{"compound": "O-deficient site (V_O) with 2 H added, close to the a-HfO2/a-In3GaZn2O8 interface", "system": "z = 0.0 Å into amorphous HfO2, with z = 0 at interface 2", "method": "HSE06", "remark": "one site in one model; shallow levels aren't counted; the passivant doesn't stay bonded at the defect; a nearby site is lower; a lower state of another sort isn't counted; includes a wider rearrangement of the stack", "lowest-formation-energy charge state across the whole amorphous In3GaZn2O8 band gap [e]": 4}
{"compound": "Y on Al's site near the interface of amorphous Al2O3 on amorphous In3GaZn2O8", "system": "0.5 Å into the amorphous In3GaZn2O8 from interface 1, at a site bonded to 5 O", "method": "HISS", "remark": "one site in one model; shallow levels aren't counted", "lowest-formation-energy charge state across the whole amorphous In3GaZn2O8 band gap [e]": 0.00}